Simulation summary

At the r2SCAN+rVV10 with HSE06 band edges level, Ta(110) on rock salt-type LiF(001) shows an n-type SBH of 4.87 eV.

According to r2SCAN+rVV10 with HSE06 band edges, ZrB2(11-20) [P6/mmm]/ZrO2(100) [Pca21] (remark: this method failed a lab check: a barrier's change between two metals on one substrate) has an n-type SBH of 1.51 eV and a p-type SBH of 4.00 eV.